First-principles data

Compound  Symmetry  Case  Method  Result
tetragonal Cu₃Co₃Sb₂  P4mm  -  PET-OMat-S (machine-learned potential)  elastic constant C44 50.21 GPa
Hf2VNi  P4/mmm  -  MACE-MPA-0 (machine-learned potential)  B0 115 GPa
CdO  -  2D sheet, under an in-plane biaxial strain of -2.4%  rSCAN  electron affinity 3.58 eV
tetragonal Si₂CGe  P4̄m2  +2% (001) biaxial strain  PET-OMat-S (machine-learned potential)  ΔE vs. the undeformed cell 4.927 meV per atom; ⟨σ∥⟩ (tension positive) 2.945 GPa
monoclinic Zn₄SSe₂Te  C2/m  -  PET-OMAD-S (machine-learned potential)  B0 68 GPa
PtZrS₄  -  2D sheet, +2% in-plane uniaxial strain perpendicular to the shortest lattice vector, other dimensions fixed  GFN1-xTB (tight binding)  softest optical mode frequency at q = 0 (negative if unstable) 33.18 cm^-1
trigonal HfMoW₂S₈  P3m1  -  rev-vdW-DF2  calculated energy gap 0.00 eV
tetragonal AlNiCuTi  P4mm  -  PET-OMat-S (machine-learned potential)  shear modulus (VRH average) 30.49 GPa; E_Hill 85.02 GPa; elastic constant C11 137.0 GPa; elastic constant C12 134.4 GPa; elastic constant C13 126.0 GPa; elastic constant C33 164.6 GPa
tetragonal Cd₂Na₅As₃  I4/mmm  -  PET-OMat-S (machine-learned potential)  volume per atom 24.4 Å^3/atom
cubic Zr₂CaSrO₆  Fm3̄m  -  MACE-MPA-0 (machine-learned potential)  softest optical mode frequency at q = 0 (negative if unstable) -210.3 cm^-1
orthorhombic Zn₁₁Cd  Pmm2  +0.5% (100) biaxial strain  SevenNet-0 (machine-learned potential)  volume per atom 15.9 Å^3/atom
orthorhombic TiZrPb₂O₆  Pmm2  biaxially strained by +1.5% in the (010) plane, cell otherwise fixed  LDA  ΔE vs. the undeformed cell 5.029 meV per atom; ⟨σ∥⟩ (tension positive) 3.856 GPa
NbWS4  -  sheet, +1% biaxial strain in its plane  rSCAN  electron work function 6.14 eV
trigonal Pb₅SnSi₂  P3m1  external pressure of 3 GPa  PET-MAD-S 1.6 (machine-learned potential)  volume per atom 32.7 Å^3/atom
trigonal Hg₃STe₂  P3m1  [0001] axis strained by +1.5%, remaining dimensions unchanged  LDA  ΔE vs. the undeformed cell 1.728 meV per atom; uniaxial stress (+ tensile, − compressive) 1.230 GPa
tetragonal Al₂GaInN₄  I4̄2m  shear strain of +4.5% between the [100] and [001] directions  PBE  calculated lowest direct band-gap energy E_dir 1.724 eV
CoNi3Ge2Si2  P4mm  -  WC  electronic density of states near the Fermi level (within about 0.2 eV) 0.221 states/eV per atom
TiFeO4  C222  -1.5% uniaxial strain along [110]  PET-OMat-S (machine-learned potential)  volume per atom 11.6 Å^3/atom
hexagonal MoNiP₂  P6₃/mmc  -1.2% [0001] uniaxial strain  PBE  average Poisson strain 0.371 %
rhombohedral PtZnF₆  R3̄  +1% [112̄0] uniaxial strain  HSE06@PBE  calculated energy gap 4.32 eV
IrAgCu4  Pm  -  SevenNet-l3i5 (machine-learned potential)  volume per atom 13.4 Å^3/atom
inverse perovskite PbBa₃O  Pm3̄m  -  vdW-DF-cx  heat of formation -1.63 eV atom⁻¹
hexagonal MoWO₂S₂  P6̄m2  -  PBE+D3(BJ)  volume per atom 14.3 Å^3/atom
rhombohedral CoRuMo₂Ta₄  R3̄m  -2% (0001) biaxial strain  PBEsol  electronic density of states near the Fermi level (within about 0.2 eV) 0.500 states/eV per atom; near-EF spin polarization 44.24 %; largest on-site spin moment 0.984 μ_B; ΔE vs. the undeformed cell 16.25 meV per atom; ⟨σ∥⟩ (tension positive) -8.330 GPa